First-principles data

| Compound | Functional | Remark | Result |
|---|---|---|---|
| gas-phase reaction [In(NHMe)3]2 → 2 In(NHMe)3 | CCSD(T)//PBE0-D3(BJ) | not checked against measurements | enthalpy change of dissociation at 298 K 206.0 kJ/mol |
| the gas-phase reaction [Ba(NMe2)2]2 → 2 Ba(NMe2)2 | r2SCAN-D4//PBE0-D3(BJ) | not checked against measurements | enthalpy change of dissociation at 298 K 209.0 kJ/mol |
| the gas-phase reaction [Bi(OSiMe3)3]2 → 2 Bi(OSiMe3)3 | ωB97M-V//PBE0-D3(BJ) | not checked against measurements | enthalpy change of dissociation at 298 K 101.5 kJ/mol; Gibbs free energy of reaction at 298 K and 1 bar 31 kJ/mol; Gibbs free energy of reaction at 500 K and 1 bar -19 kJ/mol; Gibbs free energy of reaction at 700 K and 1 bar -69 kJ/mol |
| gas-phase reaction [Zr(NEtMe)4]2 → 2 Zr(NEtMe)4 | ωB97M-V//PBE0-D3(BJ) | not checked against measurements | enthalpy change of dissociation at 298 K 73.1 kJ/mol; Gibbs free energy of reaction at 298 K and 1 bar -13 kJ/mol; Gibbs free energy of reaction at 500 K and 1 bar -68 kJ/mol; Gibbs free energy of reaction at 700 K and 1 bar -121 kJ/mol |
| gas-phase reaction [Be(NEt2)2]2 → 2 Be(NEt2)2 | ωB97M-V//PBE0-D3(BJ) | not checked against measurements | enthalpy change of dissociation at 298 K 207.9 kJ/mol; Gibbs free energy of reaction at 298 K and 1 bar 131 kJ/mol; Gibbs free energy of reaction at 500 K and 1 bar 79 kJ/mol; Gibbs free energy of reaction at 700 K and 1 bar 28 kJ/mol |
| the gas-phase reaction [Zn(NEtMe)2]2 → 2 Zn(NEtMe)2 | ωB97M-V//PBE0-D3(BJ) | not checked against measurements | enthalpy change of dissociation at 298 K 164.8 kJ/mol; Gibbs free energy of reaction at 298 K and 1 bar 97 kJ/mol; Gibbs free energy of reaction at 500 K and 1 bar 51 kJ/mol; Gibbs free energy of reaction at 700 K and 1 bar 7 kJ/mol |
| the gas-phase reaction [AlBr3]2 → 2 AlBr3 | ωB97M(2)//PBE0-D3(BJ) | - | enthalpy change of dissociation at 298 K 113.7 kJ/mol |
| gas-phase reaction [Al(SMe)3]2 → 2 Al(SMe)3 | r2SCAN-D4//PBE0-D3(BJ) | not checked against measurements | enthalpy change of dissociation at 298 K 170.3 kJ/mol |
| gas-phase reaction [GeCl2]2 → 2 GeCl2 | r2SCAN-D4//PBE0-D3(BJ) | not checked against measurements | enthalpy change of dissociation at 298 K 76.2 kJ/mol |
| gas-phase reaction [Ge(OiPr)2]2 → 2 Ge(OiPr)2 | PBE0-D3(BJ) | not checked against measurements | enthalpy change of dissociation at 298 K 102.3 kJ/mol; ΔS of reaction at T = 298 K and p = 1 bar 229 J/(mol K) |
| gas-phase reaction [In(OH)]2 → 2 In(OH) | ωB97M-V//PBE0-D3(BJ) | not checked against measurements | enthalpy change of dissociation at 298 K 153.4 kJ/mol; Gibbs free energy of reaction at 298 K and 1 bar 105 kJ/mol; Gibbs free energy of reaction at 500 K and 1 bar 71 kJ/mol; Gibbs free energy of reaction at 700 K and 1 bar 39 kJ/mol |
| gas-phase reaction [V(OiPr)4]2 → 2 V(OiPr)4 | PBE0-D3(BJ) | not checked against measurements; a ground state's spin is unsure | enthalpy change of dissociation at 298 K 88.2 kJ/mol; ΔS of reaction at T = 298 K and p = 1 bar 271 J/(mol K) |